Q: What does rev-vdW-DF2 give for PtNi3Al4 (Cmmm)?
A: The D(E) averaged from about 0.2 eV below to about 0.2 eV above EF is 0.370 states/eV per atom.

Task: estimate the LDA result for MnFe2Al (I4/mmm).
Answer: largest on-site spin moment 2.029 μB

Task: estimate the GGA-PBE result for In2AlGaN4 (P3m1) (+1.6% axial strain in the [11-20] direction).
Answer: electron effective mass 0.10 m_0

Q: What does PET-OMat-S (machine-learned potential) give for MoB4 (Immm) (remark: without LO-TO splitting)?
A: The highest Γ-point phonon frequency is 824 cm-1.

Q: What does r²SCAN give for Fe7Co6Ni (P2/m) (+0.5% isotropic strain within the (001) plane)?
A: The D(E) averaged from about 0.4 eV below to about 0.4 eV above EF is 0.522 states/eV per atom, the spin polarization P close to the Fermi level is -49.13 % and the largest on-site spin moment is 3.110 μB.

Q: What does MACE-MPA-0 (machine-learned potential) give for BaSrHfNbO6 (F-43m)?
A: The atomic volume is 14 A^3/atom.

Task: estimate the GGA-PBEsol result for ZrIr3Si3Ge (Pm).
Answer: theoretical density 11.06 g cm⁻³, mean nearest-neighbour distance 2.436 Å, lattice parameter along the a axis 5.576 Å, lattice constant b 3.797 Å, cell parameter along the c axis 5.970 Å and β angle of the conventional unit cell 101.7 deg

Q: What does GGA-PBE give for CsTlBr3 (Fm-3m)?
A: The theoretical density is 4.606 g cm⁻³, the mean nearest-neighbour distance is 3.116 Å, the lattice parameter along the a axis is 11.85 Å and the average distance from the Br site to the atoms in its nearest-neighbour shell is 2.808 Å.

Task: estimate the LDA result for ZrTiO4 (Cm) (+3% isotropic strain within the (001) plane).
Answer: electron effective mass 0.82 m_0

Task: estimate the GGA-PBEsol result for Ti2Cd (I4/mmm) (at 1.5 gigapascals).
Answer: calculated band gap 0.0 eV

Task: estimate the GGA-PBE result for CuSbTe2 (R3m).
Answer: D(E) averaged from about 0.2 eV below to about 0.2 eV above EF 0.367 states/eV per atom and mean magnitude of the group velocity on the Fermi surface 3.623 10⁵ m/s

Task: estimate the PET-MAD-S 1.6 (machine-learned potential) result for CdHgZn6S8 (P3m1).
Answer: atomic volume 21 A^3/atom

Task: estimate the GGA-PBE result for AuSbAsBr (P3m1) (at 2 gigapascals).
Answer: D(E) averaged from about 0.4 eV below to about 0.4 eV above EF 0.466 states/eV per atom

Q: What does GW (G₀W₀@PBE) give for ScTaO4 (Cmmm) (-3% isotropic strain within the (100) plane)?
A: The calculated Eg^dir is 4.120 eV.

Q: What does GGA-PBEsol give for SiGe (Cm)?
A: The atomic volume is 21 A^3/atom.

Task: estimate the GGA-PBE result for PtAgCu2 (R-3m).
Answer: D(E) averaged from about 0.2 eV below to about 0.2 eV above EF 0.373 states/eV per atom